Q: What does DFT-r2SCAN give for the (1 1 0) facet of Ag2GaBS4 (space group I-4, No. 82)?
A: The specific surface energy is 0.70 J/m^2.

Q: What does DFT-r2SCAN give for the (10-1) surface of LiBaB3S6 (space group Cc) (remark: may be polar)?
A: The specific surface energy is 0.35 J/m^2.

Q: What does DFT-r2SCAN give for the (110) surface of Nb3Cr3N (space group Fd-3m)?
A: The specific surface energy is 2.58 J/m^2.

Task: estimate the r2SCAN+rVV10 result for the (1 0 0) facet of ordered Mg0.25Cd0.75Se (space group Pmn21, No. 31).
Answer: specific surface energy 0.48 J/m^2

Task: estimate the DFT-r2SCAN result for the (001) surface of Er5Sc2Pd2Te2 (space group Imm2).
Answer: specific surface energy 0.97 J/m^2

Q: What does DFT-r2SCAN give for the (102) surface of MgZnGe2P4 (space group I-4)?
A: The specific surface energy is 0.86 J/m^2.

Task: estimate the DFT-r2SCAN result for the (3 1 1) facet of W31Ag (space group Fm-3m, No. 225).
Answer: specific surface energy 3.78 J/m^2

Q: What does DFT-r2SCAN give for the (0 0 1) facet of NaCu2O2 (space group Pnma, No. 62)?
A: The specific surface energy is 0.31 J/m^2.

Task: estimate the DFT-r2SCAN result for the (110) surface of Mg2PdGa3 (space group Cm).
Answer: specific surface energy 0.97 J/m^2

Q: What does DFT-PBEsol give for the (01-14) facet of Zr9O2N4 (space group P-3c1, No. 165)?
A: The specific surface energy is 2.21 J/m^2.

Q: What does r2SCAN+rVV10 give for the (1 1 0) facet of BeSiAsP (space group Cc, No. 9)?
A: The specific surface energy is 1.32 J/m^2.

Task: estimate the r2SCAN+rVV10 result for the (1 0 0) facet of Cs3TeF (space group Pm-3m, No. 221).
Answer: specific surface energy 0.34 J/m^2

Task: estimate the r2SCAN+rVV10 result for the (0001) facet of hcp Tm (space group P63/mmc, No. 194).
Answer: specific surface energy 1.38 J/m^2

Q: What does DFT-r2SCAN give for the (1 1 1) facet of HfCrCo (space group Amm2, No. 38)?
A: The specific surface energy is 2.49 J/m^2.

Task: estimate the r2SCAN+rVV10 result for the (0 0 1) facet of ordered Ga0.75Al0.25N (space group Pm, No. 6).
Answer: specific surface energy 2.11 J/m^2

Q: What does DFT-r2SCAN give for the (100) surface of Au5Cd8 (space group I-43m)?
A: The specific surface energy is 0.66 J/m^2.